First-principles data

## hexagonal La2O3, titanium dopant on a lanthanum site (Ti_La), net spin 0 μB at charge +1 and 1 μB at charge 0
r2SCAN + one-dimensional multiphonon theory with HSE06 coupling results
remark: from an extrapolated curve; such values missed their lab check badly, and real capture can be far faster
σ_n(T = 300 K) for direct multiphonon capture of an electron at a defect of charge +1: 2.7e-15 cm²

## SrF2 in Fm-3m, fluorite-type structure, in shear on (001) along [110], other stresses relaxed
HSE06 on r2SCAN geometries results
remark: the same calculation in r2SCAN missed its lab check; in r2SCAN an instability sets in before the peak
theoretical shear strength estimated at the r2SCAN peak-stress strain: 5.87 GPa

## Sc–N bond cleavage in Sc(OH)2(H2O)-NHSc(OH)2(H2O) (a cluster model of ScN) by H3PO4 in aqueous solution, 3 further explicit waters, etchant at 1 mol/L, a path on which the metal first binds the new group
ωB97M-V/SMD//B3LYP-D4 results
remark: this method missed its lab check; the metal has fewer neighbors than in many solids, so may react far more easily than its film; the metal may hold too few waters; ωB97M-V's barriers on metals are below measured ones; forms with a further bridge, which can be much lower, were left out
ΔE‡_elec(gas) contribution to ΔG‡ (25 °C): -19.5 kJ mol⁻¹
continuum solvation contribution to the Gibbs energy of activation at 25 °C: 94.2 kJ mol⁻¹
thermal enthalpy component of the free energy barrier at 25 °C: -0.8 kJ mol⁻¹
activation entropy term −TΔS‡ at 25 °C: 1.9 kJ mol⁻¹

## protolytic elimination of HCl from SiCl(CH3)3 + HBr to form SiBr(CH3)3 in the gas phase
ωB97M-V//ωB97X-D3(BJ) results
Eckart tunneling coefficient of the highest-lying transition state at 100 °C: 1.1
Eckart tunneling coefficient of the highest-lying transition state at 200 °C: 1
Eckart tunneling coefficient of the highest-lying transition state at 300 °C: 1
Eckart tunneling coefficient of the highest-lying transition state at 400 °C: 1